(001) face of bare monoclinic ZrO2, ordered monolayer of the amine C8H19N (R-NH2 → RNH2*, R = octyl), 1-molecule cell, 3.73 molecules/nm²
functional: BEEF-vdW on rev-vdW-DF2 geometries
remark: not checked against measurements; the surface may rebuild to a lower form
energy change per molecule on reaction of the gas with the uncoated surface (negative if energy is released): -1.54 eV

bare rutile TiO2(110), ordered monolayer of the thiol C7H8S (R-SH → RS* + H*, R = benzyl, H* on a surface anion), 2.61 molecules per nm², 1 per cell
functional: optB88-vdW on rev-vdW-DF2 geometries
remark: not checked against measurements; sensitive to the slab's thickness
energy change per molecule on reaction of the gas with the uncoated surface (negative if energy is released): -1.35 eV

bare Rh(111), ordered monolayer of the carboxylic acid C13H10O2 (R-COOH → RCOO* + ½ H2, R = biphenyl-4-yl), 3.22 molecules per nm², 1 per cell
functional: optB88-vdW on rev-vdW-DF2 geometries
remark: not checked against measurements
energy change per molecule on reaction of the gas with the uncoated surface (negative if energy is released): -1.68 eV

clean Pt(111), ordered monolayer of the phosphonic acid C18H39O3P (R-PO(OH)2 → RPO3H* + ½ H2, R = octadecyl), 1-molecule cell, 5 molecules/nm²
functional: optB88-vdW on rev-vdW-DF2 geometries
remark: not checked against measurements; includes a rearrangement of the surface
energy change per molecule on reaction of the gas with the uncoated surface (negative if energy is released): -2.96 eV

clean AlN(10-10), ordered monolayer of the sulfonic acid C4H10O3S (R-SO3H → RSO3* + H*, R = butyl, H* on a surface anion), 2-molecule cell, 4.32 molecules/nm²
functional: rev-vdW-DF2
remark: not checked against measurements
energy change per molecule on reaction of the gas with the uncoated surface (negative if energy is released): -4.59 eV
area-normalized reaction energy with respect to the uncoated substrate and the vapor (negative values favorable): -19.8 eV/nm²

clean Ir(111), ordered monolayer of the phosphonic acid C10H6F17O3P (R-PO(OH)2 → RPO3H* + ½ H2, R = 1H,1H,2H,2H-perfluorodecyl), 2-molecule cell, 3.14 molecules/nm²
functional: r2SCAN+rVV10 on rev-vdW-DF2 geometries
remark: not checked against measurements; a thicker slab probably binds a little more strongly
energy change per molecule on reaction of the gas with the uncoated surface (negative if energy is released): -2.40 eV

clean Ni(111), ordered monolayer of the carboxylic acid C12H25NO2 (R-COOH → RCOO* + ½ H2, R = 11-aminoundecyl), 1-molecule cell, 4.81 molecules/nm²
functional: r2SCAN+rVV10 on rev-vdW-DF2 geometries
remark: not checked against measurements
energy change per molecule on reaction of the gas with the uncoated surface (negative if energy is released): -2.17 eV
bare-surface work function Φ_0: 5.02 eV

clean hexagonal La2O3(0001), ordered monolayer of the phosphonic acid C8H19O3P (R-PO(OH)2 → RPO3H* + H*, R = octyl, H* on a surface anion), 2-molecule cell, 2.99 molecules/nm²
functional: r2SCAN+rVV10 on rev-vdW-DF2 geometries
remark: not checked against measurements; protons moved, so the layer isn't quite the equation's product; includes a rearrangement of the surface
energy change per molecule on reaction of the gas with the uncoated surface (negative if energy is released): -4.51 eV

clean Ta(110), ordered monolayer of the phosphonic acid C6H7O3P (R-PO(OH)2 → RPO3* + H2, R = phenyl), 2-molecule cell, 4.35 molecules/nm²
functional: optB88-vdW on rev-vdW-DF2 geometries
remark: not checked against measurements
energy change per molecule on reaction of the gas with the uncoated surface (negative if energy is released): -4.54 eV

clean Au(111), ordered monolayer of the phosphonic acid C6H7O3P (R-PO(OH)2 → RPO3* + H2, R = phenyl), 1-molecule cell, 3.43 molecules/nm²
functional: optB88-vdW on rev-vdW-DF2 geometries
remark: not checked against measurements; without the herringbone reconstruction
energy change per molecule on reaction of the gas with the uncoated surface (negative if energy is released): 0.72 eV

uncoated rutile-phase SnO2(110), ordered monolayer of the carboxylic acid C13H26O2 (R-COOH → RCOO* + H*, R = dodecyl, H* on a surface anion), 1-molecule cell, 2.33 molecules/nm²
functional: r2SCAN+rVV10 on rev-vdW-DF2 geometries
remark: not checked against measurements; sensitive to the slab's thickness
energy change per molecule on reaction of the gas with the uncoated surface (negative if energy is released): -3.80 eV

bare RuAl(110), ordered monolayer of the alkyne C10H18 (R-C≡CH → RCC* + ½ H2, R = octyl), 3.19 molecules per nm², 2 per cell
functional: r2SCAN+rVV10 on rev-vdW-DF2 geometries
remark: not checked against measurements; r2SCAN+rVV10's magnetism here may be an artefact
energy change per molecule on reaction of the gas with the uncoated surface (negative if energy is released): -2.85 eV
bare-surface work function Φ_0: 4.82 eV

bare ZnO(10-10) in the wurtzite structure, ordered monolayer of the thiol C11H22S (R-SH → RS* + H*, R = undec-10-enyl, H* on a surface anion), 3-molecule cell, 4.47 molecules/nm²
functional: optB88-vdW on rev-vdW-DF2 geometries
remark: not checked against measurements
energy change per molecule on reaction of the gas with the uncoated surface (negative if energy is released): -2.96 eV

clean Al(111), ordered monolayer of the phosphonic acid C11H23O3P (R-PO(OH)2 → RPO3H* + ½ H2, R = undec-10-enyl), 2-molecule cell, 4.15 molecules/nm²
functional: rev-vdW-DF2
remark: not checked against measurements; a thicker slab binds a little more weakly
energy change per molecule on reaction of the gas with the uncoated surface (negative if energy is released): -3.30 eV
area-normalized reaction energy with respect to the uncoated substrate and the vapor (negative values favorable): -13.7 eV/nm²

bare rutile GeO2(110), ordered monolayer of the carboxylic acid C5H10O2 (R-COOH → RCOO* + H*, R = butyl, H* on a surface anion), 2.8 molecules per nm², 1 per cell
functional: r2SCAN+rVV10 on rev-vdW-DF2 geometries
remark: not checked against measurements; sensitive to the slab's thickness
energy change per molecule on reaction of the gas with the uncoated surface (negative if energy is released): -2.76 eV

bare NiAl(110), ordered monolayer of the thiol C18H38S (R-SH → RS* + ½ H2, R = octadecyl), 4.33 molecules per nm², 1 per cell
functional: optB88-vdW on rev-vdW-DF2 geometries
remark: not checked against measurements
energy change per molecule on reaction of the gas with the uncoated surface (negative if energy is released): -3.14 eV